H2* dissociation to 2 H* on Ru(10-15) + 2.4 Me-amd/nm², 1.69 nm² cell, Me-amd: N,N'-dimethylacetamidinate / optB88-vdW//rev-vdW-DF2 (remark: the same calculation in rev-vdW-DF2 missed its lab check on clean surfaces' barriers; an adsorbed state may be short-lived; it may split as it lands) / activation energy (Ea) relative to the adsorbed reactant state: 0.42 eV
reaction Ir(EtCp)(cod)* → Ir(cod)* + (EtCp)* on Ir(211) precovered with 7.7 NH per nm², 1.82 nm² cell, cod: 1,5-cyclooctadiene / optB88-vdW//rev-vdW-DF2 (remark: the same calculation in rev-vdW-DF2 missed its lab check on clean surfaces' barriers; an adsorbed state may be short-lived; the saddle has no imaginary mode on a rigid slab; DFT didn't follow the whole path) / activation energy (Ea) relative to the adsorbed reactant state: 1.13 eV
cyclo[CH2CH2CH2CHCH](ads) → cyclo[CH2CH2CHCHCH](ads) + H(ads) over Al-terminated Ni2Al3 (10-11) / RPBE//rev-vdW-DF2 / activation energy (Ea) relative to the adsorbed reactant state: 1.08 eV / transition-state energy referenced to the vapour-phase reactant: 0.30 eV
fragmentation of Cu(111)-bound BH2OC(CF3)(CHC(CF3)(O)) into BH2 and hexafluoroacetylacetonate (hfac) adsorbates, hfac: hexafluoroacetylacetonate / r²SCAN+rVV10//rev-vdW-DF2 (remark: the same calculation in rev-vdW-DF2 missed its lab check; a lower, chelated state may have been missed) / activation energy (Ea) relative to the adsorbed reactant state: 0.79 eV